Simulation summary

With r2SCAN on HSE06 geometries, we obtain for Li on Al's site next to S on N's site in wurtzite AlN [P63mc] (charge +2, spin 3/2, about C3v symmetry, nucleus: Al with 4 N at 1.85 to 1.94 Å and 1 Li at 2.58 Å, 1.94 Å from the atom with the most spin, mean of 3 alike) (remark: the ground state is unsure; the isotropic part lacks core polarization) a ²⁷Al isotropic hyperfine coupling constant of -8.06 MHz and a ²⁷Al anisotropic hyperfine constant b (A∥ = a + 2b) of 0.76 MHz.
Calculations on Ca on Al's site next to Hf on Al's site in alpha-Al2O3 [R-3c] (charge +1, spin 1/2, about C1 symmetry, nucleus: Al with 6 O at 1.79 to 2.18 Å, 2.18 Å from the atom with the most spin) with DD-PBE0 on HSE06 geometries (remark: the isotropic part lacks core polarization) yield a ²⁷Al isotropic hyperfine coupling constant of -25.5 MHz and a ²⁷Al anisotropic hyperfine constant b (A∥ = a + 2b) of 0.57 MHz.